We ran rev-vdW-DF2 on an ordered monolayer of the carboxylic acid C7H6O2 (R-COOH → RCOO* + ½ H2, R = phenyl) on bare Nb(110) (5.21 molecules per nm², 2 per cell) (remark: not checked against measurements) and found that its bare-substrate work function is 4.70 eV.

When the (Be$_{Al}$ + Be$_{Al}$) complex in 2H-aluminium nitride (charge -1, spin 1/2, about Cs symmetry, nucleus: N with 1 Be at 1.77 Å and 2 Al at 1.88 Å, with the most spin) is calculated with DD-PBE0 on HSE06 geometries, the isotropic hyperfine parameter A$_{iso}$ of ¹⁴N is 20.9 MHz, the dipolar hyperfine coupling T of ¹⁴N (A∥ = A$_{iso}$ + 2T) is 35.5 MHz, the ¹⁴N NQCC is 5.80 MHz and the site spin magnetisation (Voronoi-cell integration) is 0.774 electrons.